Computed values

Compound	Space group	System	Functional	Result
Ba3HfZrTiO9	P3m1	-	HSE06	length of lattice vector a 5.813 Å; lattice constant c 7.126 Å; volumetric mass density 6.955 g/cm³; mean NN distance 2.197 Å; shortest Ti nearest-neighbour distance 1.983 Å; longest center-to-vertex distance in the Ti coordination polyhedron 1.987 Å
LaRu2In2C	P4/mmm	-	r2SCAN	volume per atom 18.4 A^3/atom
LuLi2GaS4	I-4	-	HSE06	calculated lowest direct bandgap 4.357 eV
PtSSe	C2/m	-	r2SCAN+D3(BJ)	shortest Se nearest-neighbour distance 2.499 Å; longest center-to-vertex distance in the Se coordination polyhedron 2.509 Å
Pb2Si3	R-3m	-	PET-OMAD-S (machine-learned potential)	Voigt–Reuss–Hill shear modulus 24.04 GPa; isotropic Young's modulus in the Voigt–Reuss–Hill (VRH) scheme 62.36 GPa; C11 89.51 GPa; C12 35.05 GPa; C13 28.37 GPa; C33 98.78 GPa
N2H8AtCl	F-43m	-	HSE06+BSE	n_BSE(589 nm) 1.958
Ti3NbAl2C2	P3m1	-	r2SCAN	volumetric mass density 4.661 g/cm³; mean NN distance 2.307 Å; length of lattice vector a 3.058 Å; lattice constant c 13.83 Å; mean Nb-site bond distance (CN = 3) 2.191 Å
CsC2O2	C2/m	uniaxial [010] strain of +1.2%	PBEsol	strain energy per atom 0.214 meV atom⁻¹; uniaxial stress σ (positive in tension) 0.317 GPa